DFT results

We ran DFT-PBEsol on a tetragonal TaMo8(110) slab (I4/mmm) (13.3-Å-thick slab) and found that its E_vac − EF is 4.6 eV. We ran WC on a (001)-oriented slab of YPt4Ge (thickness: approx. 14 Å, indexing: ordered cell, substitution: Lu for outermost Y) and found that its density of states within about 0.2 eV of the Fermi energy is 0.409 states/eV per atom. When triclinic MoW8Ir3Pt3Al9 (P1) is calculated with hybrid DFT (HSE06) (remark: doubtful: the cell isn't fully relaxed), the ΔEf is -0.2 eV/atom. We ran DFT-PBEsol on La3In2Ga (P-3m1) and found that its density of states within about 0.2 eV of the Fermi energy is 0.607 states/eV per atom, its arithmetic mean of the Voigt and Reuss shear moduli is 23.08 GPa, its VRH-averaged elastic modulus E is 60.76 GPa, its elastic stiffness c11 is 96.36 GPa, its elastic stiffness c12 is 39.77 GPa and its elastic stiffness c13 is 27.85 GPa. When the (100) surface of tetragonal TlS (I4/mcm) (11.5 Å film) is calculated with SevenNet-l3i5 (machine-learned potential), the E_surf is 0.1 J/m². When a cubic CsLiSeO4(110) slab (F-43m) (11.5-Å-thick slab) is calculated with DFT (r2SCAN), the ionization potential (IP) is 6.6 eV. When substitutional manganese on the iron site (Mn_Fe) (site 2 of 3) in orthorhombic Fe3Pt4Ni (Pmma) (sublattice concentration 1/12) is calculated with DFT-PBEsol, the density of states within about 0.4 eV of the Fermi energy is 0.883 states/eV per atom, the degree of spin polarisation around EF is -26.22 %, the net spin magnetisation per cell is 43.93 Bohr magnetons and the max. atomic spin moment ms is 3.513 Bohr magnetons. When Nb substituting for Se in NiSeO4 (Cmcm) (1 in 6) is calculated with r²SCANh, the theoretical maximum gap around the Fermi energy is 2.224 eV, the theoretical energy separation between the highest filled and lowest empty states is 0.440 eV, the net spin magnetisation per cell is 11 Bohr magnetons and the max. atomic spin moment ms is 1.730 Bohr magnetons. We ran hybrid DFT (HSE06) on a monoclinic BiSb3Te6(010) slab (P21/m) (6.4-Å-thick slab) (remark: doubtful) and found that its electron affinity (EA) is 4.1 eV. We ran N12 on rhombohedral NiCu2Al (R3m) (remark: doubtful: it includes the strain energy of another functional's geometry) and found that its ΔEf is -0.1 eV/atom. We ran DFT (LDA) on a nanosheet of monoclinic ZnMoF6 (C2/m) (2 ML) and found that its max. atomic spin moment ms is 1.625 Bohr magnetons. When a (001)-oriented slab of NiAu (thickness of about 14 Å, with substitution of the outermost Au by Cu) is calculated with DFT-PBEsol, the E_vac − EF is 4.5 eV.